According to r²SCAN, Ag3RhF7 (space group #8) has a plasma frequency of 0.78 eV, an RMS Fermi velocity of 0.74 ×10⁵ m/s, a ρ_0λ product of 66.7 ×10⁻¹⁶ Ω m², a smallest principal plasma frequency of 0.59 eV, a largest intraband plasma frequency of 0.99 eV and a ρλ product along the best axis of 41.2 ×10⁻¹⁶ Ω m².